Crystal & Symmetry & System & Theory & Remark & Substitutional energy [eV] \\
\hline
USb2 & P4/nmm & Sn substituting for Sb (8-fold site), 1 in 16 & MACE-MPA-0 (machine-learned potential) & - & 0.3 \\
Ta2ZrHfSe8 & Cm & Nb on the Ta site (site 2 of 2), 1 out of 4 & SevenNet-l3i5 (machine-learned potential) & doubtful: it includes the strain energy of another functional's geometry & 0.0 \\
Au3Pt2Y3 & P31m & Gd on the Y site, 1 out of 9 & r2SCAN & - & 0.2 \\
tetragonal platinous sulfide & - & Sn on the S site, 1 out of 16 & PBEsol & doubtful & 3.1 \\
Ti2Pd3In & P-3m1 & Sc substituting for Ti (next to 3 In, 8 Pd and 3 Ti), 1 in 12 & PET-MAD-S 1.6 (machine-learned potential) & - & -0.9 \\
MAX-phase niobium gallium carbide & - & As on the Ga site, 1 out of 8 & PBEsol & doubtful & 0.0 \\
CuAl2-type Ta2Ni & I4/mcm & As substituting for Ni, 1 in 8 & SevenNet-l3i5 (machine-learned potential) & - & -0.5 \\
hafnium disilicide & C2/c & Sn on the Si site (next to 4 Hf and 4 Si), 1 out of 20 & PBEsol & - & 0.9 \\
Pd6FeHf & P63/mmc & Co on the Pd site (site 2 of 2), 1 out of 24 & PBEsol & - & 1.0 \\
Zr2Hf2SSe7 & P3m1 & Te on the Se site (site 2 of 7), 1 out of 28 & HSE06+D3(BJ) & doubtful: it includes the strain energy of another functional's geometry & 0.8 \\
hafnium trisulphide & P21/m & Zn on the Hf site, 1 out of 12 & rev-vdW-DF2 & - & 5.5 \\
Pt9Y2Sb & P4/mmm & Sn on the Sb site, 1 out of 4 & PBEsol & - & -0.9 \\